DFT results

ZrGe3, (001)-oriented film, about 10 Å thick, with Hf for the outermost Zr
functional: LDA
remark: doubtful
density of states within about 0.2 eV of the Fermi level: 0.429 states/eV per atom

MgSc2Br6 (C2/m)
functional: r²SCAN
density of states within about 0.2 eV of the Fermi level: 0.637 states/eV per atom